## TlSc(SO4)2 (P-3m1)
r2SCAN+rVV10 results
volume: 15.4 Å³/atom